First-principles data

BLYP gives the (110) surface of ThSi2-type BaGe$_{2}$ (slab thickness = 6.7 Å) (remark: doubtful: it includes the strain energy of another functional's geometry) a surface energy of 0.31 J/m2.